Simulation summary

compound, symmetry, case, functional, remark, result
beta-V2O5, P21/m, "Mo on V's site, site 2e at 0.74 0.25 0.22, in equilibrium with the phases into which the crystal would decompose", r2SCAN+rVV10 with HSE06 band edges, further charges may be stable, defect formation energy at mid-gap -0.84 eV
monoclinic TiSn₉O₂₀, C2/m, "native Ti interstitial (Tiᵢ), defect formation energy minimized over growth conditions", r2SCAN with HSE06 band edges, further charges may be stable, defect formation energy at mid-gap -0.77 eV
monoclinic K₂NpSnBr₈, P2/m, -, r2SCAN+rVV10, -, shortest Np–Br bond length 2.75 Å; shortest Sn–Br bond length 2.84 Å; shortest K–Br bond length 3.13 Å
Ag2PbHgCl6, R3, -, r2SCAN+rVV10, -, principal component of the electric field gradient at the mercury site 3.12 ×10²¹ V/m²; electric field gradient asymmetry η at the mercury nucleus 0.00; Hg NQCC (absolute value) 29.2 MHz; position of the highest-frequency peak in the mercury NQR spectrum 14.6 MHz
orthorhombic La₂PtZn, Amm2, -, DFT-r2SCAN, -, principal component of the electric field gradient at the platinum site 26.6 ×10²¹ V/m²; electric field gradient asymmetry η at the platinum nucleus 0.04
tetragonal TiNi₉Ga₂, P4/mmm, -, r2SCAN + spin-orbit coupling, -, magnetocrystalline anisotropy energy per unit volume -0.060 MJ/m³; magnetocrystalline anisotropy energy -0.0062 meV per magnetic atom
Ni2IrZn3, P-3m1, 193Ir Mössbauer spectrum, DFT-r2SCAN, -, Ir quadrupole splitting -0.25 mm/s; principal component of the electric field gradient at the iridium site -1.63 ×10²¹ V/m²; electric field gradient asymmetry η at the iridium nucleus 0.00
hexagonal Na₃Bi, P6₃/mmc, -, HSE06 + spin-orbit coupling, -, intrinsic a-axis thermopower at 300 K -25 μV K⁻¹; intrinsic c-axis thermopower at 300 K -64 μV K⁻¹